| crystal | symmetry | theory | result |
|---|---|---|---|
| orthorhombic SrY2O4 | Pnma | HSE06 hybrid DFT | Nv*K* (electrons, HSE06) 1.1; me* (HSE06, lightest direction) 0.53 m₀; HSE06 electron effective mass along the heaviest direction 1.27 m₀; minimum same-k energy spacing from the lowest conduction band to the next near the conduction band minimum in HSE06 0.41 eV; assured HSE06 conduction-band complexity factor 1.1; assured DOS mass md* for electrons from HSE06 0.81 m₀ |
| orthorhombic Lu3Co2Al3 | Cmcm | r2SCAN meta-GGA | max. atomic moment 1.18 μ_B; magnetisation μ0M 0.00 T; magnitude of the spin polarisation of the Fermi-level density of states 0.00 %; min(E_non-FM) − EFM -7 meV per magnetic atom |
| monoclinic Na2ThSe3 | C2/m | r2SCAN+rVV10 | net spin moment 0.00 μ_B/atom |
| orthorhombic MgRh2Ir | Imm2 | r2SCAN meta-GGA | enthalpy of formation -0.27 eV/atom |
| tetragonal Mo2Co | I4/mcm | r2SCAN meta-GGA | bulk modulus B0 257 GPa |
| orthorhombic La3OsO7 | Cmcm | r2SCAN meta-GGA | enthalpy of formation -2.99 eV/atom |
| tetragonal HfTa2N | P4/nmm | DFT-LDA | enthalpy of formation -1.01 eV/atom |
| monoclinic Gd2Si2O7 | P21/c | r2SCAN meta-GGA | bulk modulus B0 113 GPa |
| Rh3Cu5 | R-3m | r2SCAN meta-GGA | bulk modulus B0 196 GPa |
| monoclinic SnO(SO4) | C2/c | r2SCANh | computed smallest direct band-gap energy Eg,dir 4.83 eV; computed electronic band gap Eg with SOC included 4.79 eV; ρ_calc 4.18 g/cm^3; energy relative to competing phases 23 meV/atom |
| C14 HfAl2 | - | r2SCAN meta-GGA | hydrogen adsorption energy calculated with the r²SCAN functional -0.71 eV; nitrogen adsorption energy calculated with the r²SCAN functional -2.08 eV |
| trigonal Mg2Rh3Sb | P-3m1 | r2SCAN meta-GGA | mean atomic volume 15.2 A^3/atom |
| NaSr3TaO6 | R-3c | an estimate of Ce³⁺'s light (r2SCAN+U ΔSCF and a learned potential's force constants) | predicted Stokes shift ΔS of the Ce³⁺ activator 0.41 eV; predicted full width at half maximum of each of the two Ce³⁺ emission sub-bands at 300 K 256 meV |
| (310)-oriented cubic Nb3Ir surface | Pm-3n | r2SCAN+rVV10 | surface formation energy 3.16 J/m^2 |
| monoclinic Ge23RuO48 | C2 | r2SCANh | enthalpy of formation -1.71 eV/atom |
| tetragonal Mn31MoN32 | I4/mmm | r2SCAN meta-GGA | enthalpy of formation -0.57 eV/atom |